B2 LiTl
functional: RPBE + Boltzmann transport with electron-phonon scattering
remark: the same calculation in r2SCAN missed its lab check on Hall coefficients for a constant mean free path; may not be converged; the phonons aren't converged
low-field ordinary Hall constant at 295 K (positive if hole-like): -0.060 ×10⁻¹⁰ m³/C
phonon-limited Hall mobility μH at 295 K: 0.47 cm2/V·s

breakdown of CH3NH already adsorbed on Si/Ti-terminated Ti5Si3(0001) into CH3* and NH*
functional: rev-vdW-DF2
remark: this method missed its lab check; the program warned about an electronic state
activation energy from the adsorbed reactant: 0.84 eV

amorphous Ga2O3, Ga atom (with a share of the trapped electrons; neighbours O at 1.88, 1.94 and 1.95 Å; nearest metal Ga at 2.41 Å; 3.75 Å from the defect) at interstitial H (charge -1; as a hydroxyl; nearest metals Ga at 2.2 Å, Ga at 2.7 Å, Ga at 3.0 Å, Ga at 3.2 Å and Ga at 3.3 Å)
functional: r2SCAN
remark: not checked against measurements; a learned potential made the glass; metals trap two of the electrons, and in HSE06 such forms are almost never as stable as charge +1; includes a lasting rearrangement of the glass; without the cell's charged background, about 0.2 eV higher per unit of positive charge; with the core hole its sign may differ
initial-state contribution to the Ga 1s binding energy shift from the average over Ga atoms in the defect-free film: -0.34 eV
initial-state Ga 1s core-level shift (CLS) from the same atom's binding energy in the pristine structure: -0.18 eV

the gas-phase ion-pair formation e⁻ + AlHI → AlI⁺ + H⁻ + e⁻
functional: CCSD(T)//ωB97X-D3(BJ)
remark: not checked against measurements
0 K thermochemical limit for the reaction: 9.56 eV